Computed values

| Crystal | System | Method | Remark | Estimated final outward KE of ejected Si following a recoil of 9.555 eV [eV] | Estimated final outward KE of ejected Si following a recoil of 10.12 eV [eV] |
|---|---|---|---|---|---|
| pristine Si(100) in the p(2×2) asymmetric-dimer structure | recoil ejection of Si from the surface, kick 25° from the outward normal at a random open azimuth to the Si atom, which has 3 Si-Si bonds to the surface and is outermost, 1.18 nm² cell at 0 K | r²SCAN molecular dynamics | not checked against measurements | 0.23 | 0.95 |